[r2SCAN+rVV10] 1T'-MoTe2(001)/tetragonal CuMnAs(110): work of separation = 1.01 J/m², shortest distance across = 2.55 Å, contact potential = 0.67 eV